crystal	space group	functional	lowest q = 0 optical phonon frequency ν$_{opt}$ (minus sign if imaginary) [1/cm]
SnGeO$_4$	Pmmm	rigid-ion Morse (force field)	100.6